Sc6MgCdC2 (Fm-3m), Ga substituting for Mg, 1 in 4
functional: GGA-PBEsol
substitutional energy: -2.02 eV

CdZnAl2Ga2O8 (Imm2)
functional: LAK
remark: doubtful: it includes the strain energy of another functional's geometry
ΔEf: -2.43 eV per atom

orthorhombic MoTiN(100) surface (Imma), 4.1 Å thick layer
functional: r²SCAN
vacuum work function: 3.53 eV

Mg6ZnS7 (R-3m), neutral S-on-Mg antisite (site 3 of 3), 42-atom cell
functional: HSE06+D3(BJ)
remark: doubtful
theoretical max. energy gap near EF: 1.178 eV

hexagonal Co3YB2 (P6/mmm), neutral missing Y atom, 36 atoms per supercell
functional: SCAN
D(E) averaged from about 0.4 eV below to about 0.4 eV above EF: 0.626 states/eV per atom

Nb(001) surface, 8.2 Å thick layer
functional: GGA-PBEsol
remark: doubtful
D(E) averaged from about 0.2 eV below to about 0.2 eV above EF: 0.898 states/eV per atom

InAlN2 (Pmn21)
functional: MACE-MPA-0+D3(BJ) (machine-learned potential)
ΔEf: -0.75 eV per atom

rhombohedral InCuPI(11-20) surface (R3m), 18.6 Å thick layer
functional: GLLB-SC
theoretical energy band gap: 1.96 eV

orthorhombic YLaO2I2 (Imma), 2D form, number of layers: 1
functional: HSE06@PBE
theoretical Eg (direct): 4.982 eV

tetragonal ordered In0.4Al0.6As(100) surface (I-4m2), 8.3 Å thick layer
functional: GGA-PBE
theoretical Eg (direct): 1.402 eV

wurtzite CdSe (P63mc), As on the Se site, 1 out of 18
functional: GGA-PBE
remark: doubtful
total spin moment per cell: 0.365 μB
largest local magnetic moment (spin contribution): 0.073 μB

r-BN (R3m), sheet, 2 layers
functional: r2SCAN+rVV10
remark: doubtful
ionisation energy: 6.10 eV